DFT results

[HSE06] Ca1 Mg5 P4 in No. 164, neutral vacancy on the magnesium sublattice (V_Mg) (site 1 of 3), supercell size: 40 atoms: calculated maximum gap around the Fermi energy = 1.851 eV, calculated energy gap between occupied and unoccupied states = 0.000 eV
[LC-ωPBE] PtN2 in Pa-3, Mn substituting for Pt, 25% Mn: calculated maximum gap around the Fermi energy = 3.158 eV, calculated energy gap between occupied and unoccupied states = 3.158 eV, total magnetic moment per cell = 3 μ_B, maximum spin magnetic moment on a single atom = 3.198 μ_B
[HSE06] Sr2YAsO6 in R-3: calculated maximum gap around the Fermi energy = 5.738 eV, calculated energy gap between occupied and unoccupied states = 5.738 eV
[r2SCAN] ordered Sr₀.₇₅Ca₀.₂₅HfO₃ in No. 6: calculated maximum gap around the Fermi energy = 4.820 eV, calculated energy gap between occupied and unoccupied states = 4.820 eV
[HSE06] Ba1 O8 Ti1 V2 in No. 12, phosphorus at the oxygen position (P_O) (site 1 of 3), on 1 of 32 sublattice sites (remark: doubtful): calculated maximum gap around the Fermi energy = 1.564 eV
[HSE06] Ga7 Te10 in No. 155, molybdenum at the tellurium position (Mo_Te) (site 2 of 5), on 1 of 20 sublattice sites: calculated maximum gap around the Fermi energy = 1.366 eV, calculated energy gap between occupied and unoccupied states = 1.366 eV, total magnetic moment per cell = 4 μ_B, maximum spin magnetic moment on a single atom = 3.303 μ_B
[HSE06] thortveitite-type indium germanate in No. 12, arsenic at the indium position (As_In), on 1 of 6 sublattice sites: calculated maximum gap around the Fermi energy = 3.292 eV, calculated energy gap between occupied and unoccupied states = 3.292 eV [expt.: undoped In2Ge2O7 (C2/m): band gap = 4.43 eV]
[r2SCAN+SOC] B4 Ga1 P4 Sb1 in No. 82, silicon at the phosphorus position (Si_P), on 1 of 16 sublattice sites: calculated maximum gap around the Fermi energy = 1.073 eV, calculated energy gap between occupied and unoccupied states = 0.000 eV